DFT results

- Fr3K2AgSb2 [R-3m, #166], P substituting for Sb, substituted fraction x = 1/8: HSE (remark: doubtful: it includes the strain energy of another functional's geometry) substitution energy E_sub 0.92 eV
- scheelite HfGeO4, Pb substituting for Ge, substituted fraction x = 1/4: mBEEF (remark: doubtful: it includes the strain energy of another functional's geometry) substitution energy E_sub 3.76 eV
- ScRu2CoGa4 [R-3m], Ir substituting for Co, 1 in 4: PET-OMat-S (machine-learned potential) substitution energy E_sub -0.38 eV
- MgLa2Cu4Si3 [C222, #21], Zn substituting for Si (5-fold site), substituted fraction x = 1/9: LDA (remark: doubtful: it includes the strain energy of another functional's geometry) substitution energy E_sub 1.01 eV